Simulation summary

TiNiGe₂ in Pmn2₁, no. 31, (100) surface, t_film = 5.8 Å by MACE-MPA-0 (machine-learned potential) => surface energy 1.21 J m-2
Ta4V in Fmmm, (010) surface, 4.6 Å film by DFT-PBEsol => surface energy 2.57 J m-2
cubic double perovskite Ba₂YNbO₆, (110) surface, t_film = 6.0 Å by DFT-r2SCAN => surface energy 1.35 J m-2
BaAlSi in P6̄m2, no. 187, (112̄0) surface, t_film = 6.4 Å by DFT-PBEsol => surface energy 0.91 J m-2
Pd₂Ni₃ in C2/m, no. 12, (001) surface, t_film = 5.5 Å by SevenNet-l3i5 (machine-learned potential) => surface energy 2.02 J m-2
BeZn₃S₃Se in P3m1, no. 156, (112̄0) surface, t_film = 5.6 Å by DFT-PBEsol => surface energy 0.44 J m-2
InAlP₂ in R3m, no. 160, (112̄0) surface, t_film = 8.0 Å by DFT-r2SCAN => surface energy 0.79 J m-2
zinc-blende CuCl, (110) surface, t_film = 3.8 Å by r²SCAN+D3(BJ) (remark: doubtful: it includes the strain energy of another functional's geometry) => surface energy 0.27 J m-2